DFT results

free-standing HfO2 slab (parent phase: monoclinic P21/c, orientation: (110), cation layers: 8), surface oxygen replaced by chlorine (2 Cl per O), 1 O exchanged per side per 38 Å² / r²SCAN+rVV10 (remark: not checked against measurements) / mean bond length in cation layer 1 (counted from the surface, mean of both faces) 2.154 Å / mean bond length in cation layer 2 (counted from the surface, mean of both faces) 2.146 Å / mean bond length in cation layer 3 (counted from the surface, mean of both faces) 2.121 Å / mean bond length in cation layer 4 (counted from the surface, mean of both faces) 2.125 Å
free-standing ZrO2 slab (parent phase: monoclinic P21/c, orientation: (111), cation layers: 2), zero adsorbate coverage / r²SCAN+rVV10 (remark: not checked against measurements) / mean bond length in cation layer 1 (counted from the surface, mean of both faces) 2.113 Å